Calculated properties

orthorhombic titanium palladium phosphide (TiPdP) (space group Pnma), (001) face, 7.3-Å-thick slab by HSE06 (remark: doubtful: it includes the strain energy of another functional's geometry) → surface energy 1.8 J/m2
rhombohedral tungsten titanium vanadium carbide (WTi2VC4) (space group R-3m), neutral vanadium antisite on the tungsten site, supercell size: 32 atoms by LDA → density of states within about 0.4 eV of the Fermi level 0.397 states/eV per atom
hexagonal barium molybdenum telluride (BaMo3Te3) (space group P63/m), (0001) face, 9.1-Å-thick slab by r2SCAN → mean distance to the nearest neighbour 2.800 Å, distance between the film's outermost nuclei 7.250 Å, shortest distance between two atoms 2.444 Å
orthorhombic calcium aluminum silicide (Ca3Al2Si2) (space group Immm), (010) face, 8.9-Å-thick slab by PBEsol → work function 3.3 eV
cubic lithium strontium iron oxide (LiSr4Fe3O12) (space group Im-3m), neutral oxygen-site vacancy (VO) (next to 2 Fe), supercell size: 40 atoms by r2SCAN+rVV10 (remark: doubtful) → net spin moment of the cell 20.73 μB
monoclinic TeAsI (space group P21/m), 2D sheet, 3 layers thick by GW (G0W0@r2SCAN) → computed smallest direct gap 1.608 eV
orthorhombic Ge3Si (space group Pmc21), germanium-site arsenic (AsGe) (site 3 of 3), 1-in-24 replacement by MS2 → computed widest gap near the Fermi level 0.360 eV, computed gap between filled and empty levels 0.000 eV
monoclinic Pb4O2SBr2 (space group C2/m), 2D sheet, 2 layers thick by r2SCAN+rVV10 → mean electron effective mass 0.29 m_e
monoclinic Cu2CdGeS3Se (space group Cm), (010) face, 7.8-Å-thick slab by HSE06 → computed smallest direct gap 2.361 eV
tetragonal platinum indium germanide (Pt5InGe) (space group P4/mmm), platinum-site iridium (IrPt) (12-fold site), 1-in-20 replacement by SOGGA (remark: doubtful: it includes the strain energy of another functional's geometry) → substitution energy 1.2 eV
Th2S3-type Ti2O3 (space group Pnma), Pb substituting for Ti (site 2 of 2), 1 in 16 by optB88-vdW (remark: doubtful: it includes the strain energy of another functional's geometry) → substitution energy 7.9 eV
hexagonal Mg2CoSn intermetallic (space group P63/mmc) by PBEsol → lowest optical phonon at the zone centre (negative if imaginary) 82.37 cm⁻¹
KSrNb2O6 (space group Cmmm), S substituting for O (site 2 of 2), 1 in 18 by HSE06 → density of states within about 0.4 eV of the Fermi level 0.154 states/eV per atom
layered perovskite SRO214 by PBEsol+DMFT → largest lasting moment of a d shell in the paramagnet 0.852 μB, largest instantaneous moment of a d shell 1.736 μB
tetragonal sodium thallium oxide (NaTlO2) (space group I41/amd), (101) face, 4.3-Å-thick slab by WC → ionization energy 4.5 eV
monoclinic cesium rubidium potassium chloride (CsRbK2Cl4) (space group P2/m) by DD-RSH-CAM → computed widest gap near the Fermi level 8.793 eV, computed gap between filled and empty levels 8.793 eV